Calculated properties

## In4AsSb2P [Pm]
DFT-PBE results
cell length a: 7.754 Å
b-axis lattice constant: 4.510 Å
unit-cell parameter c: 7.789 Å

## Al$_{2}$AsP [R3m], (11-20) surface, t$_{film}$ = 9.9 Å
DFT-HSE06 results
electron affinity (EA): 4.47 eV

## Ga2SeS [R3m], sheet, 1 layer
DFT (LDA) results
remark: doubtful: it includes the strain energy of another functional's geometry
heat of formation: -0.58 eV per atom

## CdCuMgO$_{4}$Zn [Pm]
DFT-PBE results
magnetization M: 0.12 Bohr magnetons per atom